Computed values

With ωB97X-D3(BJ), we obtain for gaseous SiFI3⁻ (doublet, anion of: fluorotriiodosilane) a ZPE of 0.136 eV, a smallest harmonic wavenumber of 26 cm-1 and an ω_max (harmonic) of 820 cm-1.